crystal	symmetry	case	method	E_strained − E_unstrained [meV atom⁻¹]	⟨σ∥⟩ (tension positive) [GPa]
β-Ag2Te	P21/c	-4.5% biaxial strain in the (010) plane, other dimensions held	MACE-MPA-0 (machine-learned potential)	42.24	-7.347